DFT results

GaN [F-43m], Ge_Ga at the (111) intrinsic stacking fault, defect charge of +1; PBEsol on r²SCAN geometries (remark: not checked against measurements); dopant segregation energy at the site closest to the fault plane, taken from the side of the polar fault with the lower dopant energy, negative values meaning segregation is favored 0.085 eV; dopant segregation energy at the most favorable site near the fault, taken from the side of the polar fault with the lower dopant energy, negative values meaning segregation is favored 0.008 eV
NH* → H* + N* on Ni(111); rev-vdW-DF2 (remark: this method missed its lab check); activation energy from the adsorbed reactant 1.37 eV